Computed values

intermetallic Ru₂Al₃ (#139), interstitial B (Bᵢ) diffusion, at the highest saddle for diffusion in three dimensions, B next to 2 Ru and 2 Al by r2SCAN (remark: rough, from a coarse k-mesh) => V_rel 13.3 Å3